Simulation summary

Formula, Case, Method, Remark, Result
gas-phase dissociative electron attachment e⁻ + GaMe2(vinyl) → GaMe2⁻ + C2H3, -, r²SCAN-D4//ωB97X-D3(BJ), not checked against measurements, reaction threshold energy from thermochemistry at 0 K 2.46 eV
amorphous In-Ga-O with In:Ga = 1:2, "O atom (neighbours Ga at 1.87 Å (which has 5 O), Ga at 1.95 Å (5 O), In at 2.11 Å (3 O); 3.83 Å from the defect) at an O vacancy holding one H (charge 0; as H on metal; the missing O was bonded to 1 In and 3 Ga; nearest metals Ga at 2.1 Å, In at 2.1 Å, Ga at 2.3 Å, Ga at 2.4 Å and Ga at 3.3 Å)", HSE06 on r²SCAN geometries, a learned potential made the glass; this form is never the stable one in HSE06, s-projected atomic spin population (PAW sphere) 0.005 electrons; p contribution to the atom's net spin in its projector augmented-wave (PAW) sphere 0.050 electrons